Calculations on orthorhombic Pca2₁ ZrO₂ ((111) film, equibiaxial strain -2% (tensile positive)) with r2SCAN+rVV10 yield a mean Bader charge on Zr atoms of 2.69 e and a mean Bader charge on O atoms of -1.34 e.